Calculated properties

With a mean-field microkinetic model on r2SCAN+rVV10//rev-vdW-DF2 (worse than guessing on published processes), we obtain for thermal ALD of CoSi2 on Co/Si-terminated CoSi2(110) from Co(CH2CHCH2)(CO)3, then SiH2I2 (doses: 10 Pa for 2 s then 100 Pa for 10 s, with 5 s purges) (remark: this model missed its lab check; the model has no sink for the precursor's carbon, so any that stays limits growth; some by-products' volatility is assumed; no growth of CoSi2, with solid C favoured; that may be false, as this functional puts deposition too far uphill) a net Co growth per cycle (100 °C) of 0.0050 atoms/nm², a net Si growth per cycle (100 °C) of 0.010 atoms/nm², a net Co growth per cycle (200 °C) of 0.00 atoms/nm², a net Si growth per cycle (200 °C) of 0.00 atoms/nm², a net Co growth per cycle (300 °C) of 0.00 atoms/nm² and a net Si growth per cycle (300 °C) of 0.00 atoms/nm². Calculations on thermal ALD of CoSi on Co/Si-terminated CoSi(100) from CoCp2, then SiH2Cl2 (doses: 10 Pa for 2 s then 100 Pa for 10 s, with 5 s purges) with a mean-field microkinetic model on RPBE//rev-vdW-DF2 (worse than guessing on published processes) (remark: this model missed its lab check; growth from the precursor alone may be false; the model has no sink for the precursor's carbon, so any that stays limits growth; some by-products' volatility is assumed; no growth of CoSi, with solid C favoured; that may be false, as this functional puts deposition too far uphill) yield a net Co growth per cycle (100 °C) of 0.00 atoms/nm², a net Si growth per cycle (100 °C) of 0.00 atoms/nm², a net Co growth per cycle (200 °C) of 0.00 atoms/nm² and a net Si growth per cycle (200 °C) of 0.00 atoms/nm². Calculations on thermal ALD of Co on Co(0001) from CoCp2, then chd (doses: 10 Pa for 2 s then 100 Pa for 10 s, with 5 s purges, chd: 1,3-cyclohexadiene) with a mean-field microkinetic model on rev-vdW-DF2 (worse than guessing on published processes) (remark: this model missed its lab check; the model has no sink for the precursor's carbon, so any that stays limits growth; saturation is unsure, as dense layers rebuild the surface; self-limited growth, with solid C favoured) yield a net Co growth per cycle (100 °C) of 0.34 atoms/nm² and a net Co growth per cycle (200 °C) of 0.34 atoms/nm².